First-principles data

Calculations on monoclinic Sc₃In₂N₅(100) (C2/m) (9.3 Å thick film) with DFT-LDA (remark: doubtful: it includes the strain energy of another functional's geometry) yield a surface energy γ of 3.20 J/m2.

With GGA-PBE, we obtain for a (11-20)-oriented surface of millerite (NiS) (18.8 Å thick film) a surface energy γ of 0.69 J/m2.